Crystal  Space group  Functional  Average volume per atom [Å³ per atom]
ordered In₁.₅Al₀.₅O₃  Cm, no. 8  MACE-MPA-0 (machine-learned potential)  13.3